| Compound | Space group | Functional | E_surf [J m-2] |
|---|---|---|---|
| Y3GeN2 (20-21) | P6_3/mmc | r2SCAN | 1.26 |